Calculated properties

[transition-state theory on r2SCAN+rVV10] pristine W(110), reaction [C5H7O2]* + Ru(tmm)(CO)3 → [C5H7O2]Ru(tmm)(CO)2* + CO (Ru(tmm)(CO)3 = tricarbonyl(trimethylenemethane)ruthenium) at a full inhibitor layer of acetylacetone (enol) (bound by Hacac → C5H7O2* + ½ H2; 2.7 per nm²), 1.48 nm² supercell, gas pressure 10 Pa (remark: not checked against measurements; a higher saddle may lie on the way; from a constrained structure, not a true saddle; the top may be a constrained point on the way into the layer; with estimated vibrations): log10 A (s⁻¹), reaction from the adsorbed state, 250 °C = 10.3, log10 of the forward rate constant from the adsorbed state (s⁻¹) at 250 °C = -12.4